DFT results

La3Bi7 [Cmmm]; DFT (r2SCAN); redness a* less yellowness b* 1.7